{"compound": "Ca-Mg-Ir-In compound Ca2MgIr2In3", "space_group": "Cm, monoclinic", "method": "DFT (r2SCAN)", "unscreened Drude plasma energy [eV]": 3.93, "lowest principal unscreened plasma frequency [eV]": 1.85, "lowest plasmon energy [eV]": 12.23, "Q_LSP (−ε′/ε″) at 633 nm": 0.27, "solar energy absorption of an opaque layer [%]": 41, "VLT (10 nm film) [%]": 33}